- HfZr3 [Imm2, orthorhombic]: PET-OMAD-S (machine-learned potential) enthalpy of formation 0.00 eV/atom
- MgZn3SSe3 [Pm, monoclinic], Al(Zn) (site 5 of 6), 1 out of 12: DFT-LDA unit-cell edge length a 7.937 Å, lattice constant b 3.978 Å, unit-cell edge length c 11.19 Å, mean dopant–neighbour distance over the 4 closest atoms 2.435 Å, change in average atomic volume 1.496 %
- TiVO4 [Cmmm, orthorhombic], (0 1 0) facet, 6.6 Å thin film: GGA-PBE CBM depth below vacuum 5.23 eV
- Hf6NbN7 [R-3m, rhombohedral]: PET-OMAD-S (machine-learned potential) isotropic shear modulus μ (Hill approximation) 155.8 GPa, Hill-averaged Young's modulus 388.7 GPa, second-order elastic constant C11 451.1 GPa, second-order elastic constant C12 135.4 GPa, second-order elastic constant C13 182.8 GPa, second-order elastic constant C33 401.6 GPa
- FeSi-type manganese monosilicide, (0 0 1) facet, 4.5 Å thin film: GGA-PBEsol net magnetic moment μ 1.13 μB per atom
- GaAl4As4P [I-4]: GFN1-xTB (tight binding) second-order elastic constant C44 40.96 GPa, highest zone-center phonon frequency of the computed cell 399.4 1/cm, ΔE_mix vs. I-4 GaAl4As5 and I-4 GaAl4P5 -15.85 meV atom⁻¹, ν (Hill average) 0.297, Vickers hardness predicted by an empirical model 4.652 GPa, speed of sound (longitudinal, polycrystalline) 5.271 km s⁻¹
- bismuth oxyselenide (Bi2O2Se) [I4/mmm, tetragonal], (1 0 1) facet, 7.5 Å thin film: HSEsol calculated min. direct gap 2.576 eV
- ScBSO2 [Cc, monoclinic]: r²SCAN cell volume per atom 12.4 Å3/atom
- hcp aluminum [P63/mmc, hexagonal]: WC density of electronic states g(E) within roughly 0.2 eV on either side of the Fermi level 0.410 states/eV per atom, mean Fermi velocity ⟨v_F⟩ 15.07 10⁵ m/s
- CaSn [Cmcm]: PET-MAD-S 1.6 (machine-learned potential) cell volume per atom 30.4 Å3/atom
- GaAl2N3 [P3m1]: GGA-PBEsol unit-cell edge length a 3.124 Å, unit-cell edge length c 7.652 Å
- W4As4I3Br [Pm]: r²SCAN+D3(BJ) average bond length from I to its 3 closest atoms 2.753 Å, average bond length from Br to its 3 closest atoms 2.692 Å
- Ge5Si [Cm, monoclinic], P(Si), +1.5% (11-20) biaxial strain ({110} of the parent cubic lattice), 1 out of 4 replaced: GGA-PBE unit-cell edge length a 7.104 Å, lattice constant b 4.036 Å, unit-cell edge length c 10.03 Å, mean dopant–neighbour distance over the 4 closest atoms 2.496 Å, change in average atomic volume 0.479 %
- AgLiS [Cmcm, orthorhombic], (1 0 0) facet, 9.0 Å thin film: DFT-LDA ionization energy 5.40 eV
- wurtzite indium nitride [P63mc, hexagonal], (11-20) facet, 5.4 Å thin film: r²SCAN0 CBM depth below vacuum 4.24 eV [measured: InN (P63mc): electron affinity 5.7 eV]
- AuAgAl [R3m, rhombohedral], (11-20) facet, 5.9 Å thin film: r²SCAN+rVV10 (remark: doubtful: it includes the strain energy of another functional's geometry) surface energy σ 1.22 J m⁻²